Simulation summary

DFT (PBEsol) predicts that MgFe$_{2}$Pd$_{9}$ (I4/mmm) has a volume of 14.3 Å³/atom.

vdW-DF2 predicts that La$_{4}$FeCuCo$_{2}$Ge$_{8}$ (Cm) has a density of states within about 0.4 eV of the Fermi energy of 0.589 states/eV per atom.

HSE06+D3(BJ) predicts that C$_{16}$H$_{4}$F$_{6}$P$_{2}$O$_{2}$ (P$\bar{1}$) has a ΔH$_{f}$ of -0.37 eV atom⁻¹.

DFT (r2SCAN) predicts that Ta$_{5}$Mn$_{4}$Rh (P4/mmm) has a D$_{calc}$ of 14.08 g/cm3, an average nearest-neighbor distance of 2.638 Å, an a of 3.049 Å and a Rh-site bond length averaged over the 8 nearest neighbours of 2.763 Å.

HISS predicts that Na$_{2}$NiS$_{2}$ (Ibam) (remark: not the ground state; doubtful: it relaxed to a cell whose proportions differ from the given one's by over 8%) has a maximum spin magnetic moment on a single atom of 1.605 μ_B.

MS-B86bl gives manganese ditelluride (P6$_{3}$mc) a net magnetization of 1.04 μ_B/atom.

hybrid DFT (HSE06) gives Nb$_{5}$Cu (P4/mmm) a ΔH$_{f}$ of 0.06 eV atom⁻¹.

SCAN0 predicts that Sn$_{2}$PtS$_{3}$Se$_{3}$ (P3m1) has a computed E$_{g}$ of 1.84 eV.